Computed values

According to PBEsol (partly with r2SCAN force constants) + T-matrix, the Ga vacancy in alpha-gallium sesquioxide (in the q = -3 charge state) (remark: not checked against measurements; the defect's scattering is probably a little low; a charged defect's resonance can depend on the cell's size; the change in the bonds probably reaches beyond the atoms calculated; a lower structure may have been missed; this charge state may not be the stable one) has a lowest resonance frequency of phonon scattering from scattering phase shifts, sharp and broad resonances alike of 3.8 THz. At the RPBE on r2SCAN geometries level, amorphous Ni55W45 with one added Zn atom (initial guess: largest voids, structure relaxed, mean across sites) (remark: not checked against measurements; a learned potential made the glass; other atoms move most in some hops) shows a solution energy at the saddle point of the lowest-barrier hop, relative to bulk Zn of 1.92 eV. At the r2SCAN ΔSCF on r2SCAN+rVV10 geometries level, a Cl atom (in Cl3Si; bonded to Si) of the adsorbed product of the step SiCl3* → SiCl2* + Cl* (earlier: Si2Cl6 dissociates at its bond to SiCl3; SiCl3 = trichlorosilyl) on clean TiN(100) surface (θ = 0.86 nm⁻²) (remark: not checked against measurements; the program warned about the relaxation's electronic state; the product may have lower forms; a charge-transfer final state, so the main line may lie higher) shows a Cl 2p3/2 binding energy shift relative to Cl bonded to Si in gas-phase Si2Cl6 (work function of the adsorbate-free surface added) of -3.99 eV and a Cl 2p3/2 BE shift due to final-state effects, referenced to Cl bound to Si in Si2Cl6 vapor (WF of the adsorbate-free surface added to the BE) of -1.78 eV. According to DFT-PBEsol, the band of the symmetric Ge-H stretch of GeH2 bonded to two Ge (one mode per cell) at the reacting site after the step Ge2H6(g) → Ge2H5* + H* (at the two atoms of one dimer (bare Si and bare Ge)) on adsorbate-free Si(001)-(2x1) (cell area 2.4 nm²) (remark: not checked against measurements; the product may have lower forms) has an IR intensity per cell from the dynamic dipole normal to the surface of 21 km/mol. According to B3LYP-D4/C-PCM, the aqueous oxidation of the Si-Si bond of SiH(OSiH3)2-SiH3 (a cluster model of silicon's native oxide) by peracetic acid with HF (3 extra waters included explicitly, relative to the preassociated etchant at 1 M, multistep oxidation path) (remark: this method missed its lab check) has a ΔG at 25 °C from the lower to the upper of the two points defining the ωB97M-V barrier of 81.0 kJ mol⁻¹. According to DFT-r2SCAN, AlAs:S (F-43m, [S] = 1.4×10²¹ cm⁻³, 6.25% of the As sublattice) (periodic charge-neutral doping, pristine r2SCAN lattice constants, SOC not included) (remark: not checked against measurements) has an energy of the lowest split conduction-band-edge level in the doped crystal relative to the undoped edge of -0.171 eV, a CB-edge spectral weight in the lowest split level of 31 %, a conduction band edge shift ΔE_c on doping (second-lowest split level) of -0.023 eV and a spectral weight of the second-lowest level of the split conduction band edge of 66 %. At the DFT-r2SCAN level, a Ga atom (bonded to 4 O; to 5 O without the defect; 2.30 Å from the defect) at an O vacancy with one H 2.3 Å away (charge -1; as H on metal; the missing O was bonded to 1 In and 3 Ga; the metals nearest to the vacant site are Ga at 1.6 Å, Ga at 1.7 Å, Ga at 2.3 Å, In at 2.7 Å and Ga at 3.3 Å) in amorphous ternary oxide containing indium and gallium in a mole ratio of 1 to 2 (remark: such values missed their lab check; a learned potential made the glass; metals trap two of the electrons, and in HSE06 such forms are almost never as stable as charge +1) shows a quadrupole interaction constant C_Q of the ⁷¹Ga nucleus of 30.9 MHz and an electric-field-gradient (EFG) asymmetry η of 0.57. According to r2SCAN ΔSCF on HSE06 geometries, a Si atom (bonded to 1 H at 1.50 Å, 1 O at 1.73 Å and 3 Si at 2.35 to 2.53 Å; bonded to the added H; 0.6 Å into the Si from the interface) at a regular Si-Si bond with added H (charge -1; 0.3 Å into the amorphous SiO2 from the interface) in a stack of (001)Si/SiO2 structure (remark: atoms' shifts narrowly missed their lab check; one small model of the interface; the passivant doesn't stay bonded at the defect; the frozen core made Si's shifts 12% too large in test molecules) has a Si 2p core-level shift relative to the mean binding energy inside defect-free Si of -0.05 eV. According to DFT-r2SCAN, Cu_{Al} in rhombohedral lanthanum aluminium oxide (in the q = -2 charge state) has an O Bader charge averaged over 6 atoms located 2.1 Å from the center of the defect of -1.47 e, a La Bader charge averaged over 8 atoms located 3.2 Å from the center of the defect of 2.13 e and an Al Bader charge averaged over 3 atoms located 3.9 Å from the center of the defect of 2.52 e. At the HSE06-D3(BJ)//r2SCAN+rVV10 level, the ligand transfer F* + Hacac → acac* + HF, which hands acac to a top Al atom (originally bonded to 3 N and 3 F) on AlN(0001) with 0.75 ML F (relative to top-layer Al) (1.33 nm² surface cell) (remark: not checked against measurements; the polar slab has an unscreened field) shows an E_ads before reaction (negative = bound) of -3.80 eV, an energy of the adsorbed product state with respect to the separated reactants of -3.74 eV and a net reaction energy including product desorption, relative to the separated reactants, for the lowest-energy surface form found of -2.39 eV. At the DFT-HSE06 level, Zr_{Y}-Al_{Y} in cubic yttrium sesquioxide (No. 206) (most favourable atomic arrangement for each defect charge) (remark: the supercell may bias an open shell's anisotropy; unreliable, as a carrier is only weakly bound; its two charges lie on unlike sites or axes; not checked against measurements) shows a thermodynamic transition level ε(+1/0) relative to the valence band maximum at a hydrostatic volumetric strain of -1.5% of 5.071 eV, a thermodynamic transition level ε(+1/0) relative to the valence band maximum at a hydrostatic volumetric strain of +1.5% of 5.015 eV, an ε(+1/0) − E_VBM at -2% (001) biaxial strain, lowest-energy orientation of 4.939 eV, an ε(+1/0) − E_VBM at +2% (001) biaxial strain, lowest-energy orientation of 4.815 eV, a Fermi level above E_V at which the stable charge state changes between +1 and 0, for the lowest-energy defect orientation at -1% strain under uniaxial stress along [110] of 5.034 eV and a Fermi level above E_V at which the stable charge state changes between +1 and 0, for the lowest-energy defect orientation at +1% strain under uniaxial stress along [110] of 5.028 eV. According to transition-state theory on RPBE//r2SCAN+rVV10, the reaction H2O → OH* + H* (dissociative adsorption) on bare Ag(111) surface (1.15 nm² surface cell) (remark: r2SCAN+rVV10 missed its lab check on barriers) has a log10(rate/s⁻¹) per free site from the gas at 1 Torr, 100 °C of -21.7, a log10(rate/s⁻¹) per free site from the gas at 1 Torr, 200 °C of -16.5, a log10(rate/s⁻¹) per free site from the gas at 1 Torr, 300 °C of -13.0 and a log10(rate/s⁻¹) per free site from the gas at 1 Torr, 400 °C of -10.5. At the DFT-PBEsol level, a lone Zr adatom at a square-microfaceted A step on Rh(111) shows a d_NN(Rh) at the step foot of 2.52 Å, a QTAIM charge at the foot of the step of 1.41 e and a magnitude of the Hirshfeld spin moment at the step's foot of 0.00 μ_B. At the binary-encounter-Bethe (BEB) theory on Hartree-Fock orbitals with an ωB97M-V threshold level, gaseous SrMe (name: methylstrontium) (remark: this method missed its lab check) shows a maximum total EI cross section of 9.85 Å². At the RPBE//r2SCAN+rVV10 level, the reaction Cd* + 2 F* + C2H6(g) → Cd vacancy + CdF(C2H5)(g) + HF(g) at a top Cd atom (originally bonded to 7 F) on (111) surface of CdF2 (1.50 nm² surface cell) (remark: r2SCAN+rVV10 missed its lab check on which materials etch) shows a net reaction energy per atom removed of 2.95 eV. According to DFT-r2SCAN, an O atom (bonded to 4 In; 3.20 Å from the defect) at interstitial H (charge -1; as H on metal; nearest metals In at 1.9 Å, In at 2.7 Å, In at 2.9 Å, In at 3.1 Å and In at 3.2 Å) in amorphous In2O3 (remark: such values missed their lab check; a learned potential made the glass; usually not the lowest form at this charge) has a ¹⁷O quadrupolar coupling constant C_Q of 4.03 MHz and an electric-field-gradient (EFG) asymmetry η of 0.32.